We ran r²SCAN+rVV10 on the reaction Si-H* + MgCp2 → Si-C5H5* + MgH(C5H5) (ligand's swap with surface hydrogen) on Si(100)-(2×1), with one H on each dimer atom (1.18 nm² cell) and found that its ZPE contribution to E<sub>a</sub> (from the adsorbed state) is -0.08 eV, its ZPE correction to the TS energy (relative to separated reactants) is -0.08 eV, its ΔZPE of adsorption prior to reaction is 0.00 eV and its zero-point vibrational energy (ZPVE) correction to the energy of reaction, from separated reactants to separated products is -0.08 eV.

We ran r²SCAN+rVV10 on the reaction N2H4(g) → NH2* + NH2* (dissociative adsorption; NH2 goes to the Al atom and NH2 to the N atom) at two top atoms that face each other across a trough (bare Al and bare N) on clean AlN(10-10) slab (1.23 nm² cell) and found that its ZPE contribution to E<sub>a</sub> (from the adsorbed state) is -0.16 eV, its ZPE correction to the TS energy (relative to separated reactants) is -0.08 eV, its ΔZPE of adsorption prior to reaction is 0.07 eV and its ZPE correction to ΔE<sub>r</sub>, separated reactants → product is 0.03 eV.

When the reaction O-H* + Si2Cl6 + NMe3 → O-Si(SiCl3)Cl2* + NMe3·HCl (first ligand exchange; SiCl3 = trichlorosilyl) on α-cristobalite SiO<sub>2</sub>(101) at a hydroxyl coverage of 4.9 nm⁻² (one OH per silanol Si) (1.63 nm² cell) is calculated with r²SCAN+rVV10 (remark: other bonds change too; the relay never takes the proton), the zero-point correction to the activation barrier (from an intermediate) is -0.07 eV and the ZPE correction to the TS energy (relative to separated reactants) is -0.02 eV.

We ran r²SCAN+rVV10 on the reaction NH3(g) → NH2* + H* (dissociative adsorption; NH2 goes to the Ga atom and H to the N atom) at two top atoms that face each other across a trough (bare Ga and bare N) on adsorbate-free GaN(10-10) (1.32 nm² cell) and found that its ZPE(TS) − ZPE(adsorbed state) is -0.14 eV, its ZPE correction to the transition state energy, referenced to the separated reactants is -0.02 eV, its zero-point vibrational energy (ZPVE) correction to the adsorption energy of the reactant before it reacts is 0.12 eV and its change in the product's energy relative to the separated reactants on including ZPE is 0.06 eV.

When the reaction PH3(g) + CH3* → PH2* + CH4(g) (exchange with a surface group; the molecule's H atom bonds to the surface group's C atom, and the rest of the molecule stays on the surface) at a surface Ga atom on otherwise clean 2×2-reconstructed GaAs(111)A (a neighbouring As bears H, 1.66 nm² cell) is calculated with r²SCAN+rVV10, the ZPE(TS) − ZPE(adsorbed state) is -0.08 eV, the ZPE correction to the transition state energy, referenced to the separated reactants is -0.02 eV, the zero-point vibrational energy (ZPVE) correction to the adsorption energy of the reactant before it reacts is 0.07 eV and the zero-point correction to ΔE<sub>rxn</sub>, from the separated reactants to the separated products is 0.06 eV.

When the ligand transfer F* + NbCl5 → Cl* + NbFCl4, which hands Cl to a top Al atom (originally bonded to 4 F and 2 O) on AlOF (amorphous) (1.39 nm² cell) is calculated with r²SCAN+rVV10 (remark: one site of one small amorphous model; the starting site has a lower form), the ΔE<sub>ZPE</sub> for the barrier measured from the adsorbed state is -0.02 eV, the ZPE correction to the transition-state energy (vs. separated reactants) is 0.02 eV, the ΔZPE_ads (before reaction) is 0.03 eV and the change in zero-point energy from the separated reactants to the separated products is -0.01 eV.

When the etch step *Ga + *OH + HF(g) + H2O(g) → *Ga-F + H2O(g) + H2O(g) (HF turning OH into H2O, with H2O as the proton's relay) on beta-Ga<sub>2</sub>O<sub>3</sub>(010) bearing 5.8 terminal OH/nm² and 5.8 bridging OH/nm² (1.37 nm² cell) is calculated with r²SCAN+rVV10 (remark: the saddle covers only a later part of the step), the zero-point correction to the activation barrier (from the start of the path) is -0.06 eV and the zero-point energy correction to the TS energy with respect to the isolated reactants is 0.15 eV.

We ran r²SCAN+rVV10 on the etch step (*NH)2(*O)Si(OH) + HCl(g) → (*NH)2SiCl(OH) + *OH (HCl breaking the Si-O back bond) on a-Si<sub>2</sub>N<sub>2</sub>O (1.7 NH<sub>2</sub> nm⁻², 3.4 OH nm⁻², 3.4 NH nm⁻²) (at the Si that starts bonded to O at 1.62, O at 1.66, N at 1.70 and N at 1.73 Å, whose 1.66 Å bond breaks, 1.18 nm² cell) (remark: a proton is already shared or passed in the adsorbed state; one patch of a glass that a learned potential made; one site of one small amorphous model; the saddle covers only a later part of the step; the surface is metastable, as it has a lower form) and found that its zero-point vibrational energy (ZPVE) correction to the barrier height from the adsorbed state is 0.00 eV.

We ran r²SCAN+rVV10 on the reaction H2 → H* + H* (dissociative adsorption) on bare wurtzite ZnO(10-10) (1.34 nm² cell) and found that its ZPE contribution to E<sub>a</sub> (from the adsorbed state) is -0.01 eV, its ZPE correction to the TS energy (relative to separated reactants) is 0.09 eV and its ΔZPE of adsorption prior to reaction is 0.10 eV.

When the etch step (*Si)2SiCl2 + Cl2(g) → (*Si)SiCl3 + *SiCl (Cl2 breaking the Si-Si back bond; once the site has reacted with 1 Cl2) on (2×1)-reconstructed Si<sub>0.5</sub>Ge<sub>0.5</sub>(100) surface with each dimer atom terminated by one chlorine atom (at the Si that starts bonded to Cl at 2.04, Cl at 2.06, Si at 2.33 and Si at 2.33 Å, whose 2.33 Å bond breaks, 1.22 nm² cell) is calculated with r²SCAN+rVV10 (remark: includes the strain of a crowded layer; one random arrangement of the alloy), the zero-point vibrational energy (ZPVE) correction to the barrier height from the adsorbed state is -0.01 eV, the zero-point energy correction to the TS energy with respect to the isolated reactants is 0.00 eV, the zero-point vibrational energy (ZPVE) correction to the pre-reaction adsorption energy is 0.01 eV and the zero-point term in the energy of reaction, referenced to the separated reactants is 0.04 eV.

We ran r²SCAN+rVV10 on the reaction O-Ta(NMe2)4* + H2O → O-Ta(NMe2)3(OH)* + HNMe2 (co-reactant's ligand exchange; following O-H* + Ta(NMe2)5 → O-Ta(NMe2)4* + HNMe2; the grafted Ta is bonded to two O of the surface) on hydroxylated monoclinic-phase ZrO<sub>2</sub>(001) at 7.5 bridging OH per nm² (1.07 nm² cell) (remark: the saddle covers only a later part of the step) and found that its ZPE contribution to E<sub>a</sub> (from the adsorbed state) is -0.04 eV and its ZPE correction to the TS energy (relative to separated reactants) is 0.07 eV.

When the ligand transfer F* + SiHCl(CH3)2 → H* + SiFCl(CH3)2, which hands H to a top Zn atom (originally bonded to 5 F) on ZnF<sub>2</sub> (110) (1.65 nm² cell) is calculated with r²SCAN+rVV10, the ΔE<sub>ZPE</sub> for the barrier measured from the adsorbed state is -0.01 eV, the ZPE correction to the transition-state energy (vs. separated reactants) is 0.02 eV, the ΔZPE_ads (before reaction) is 0.03 eV and the change in zero-point energy from the separated reactants to the separated products is -0.04 eV.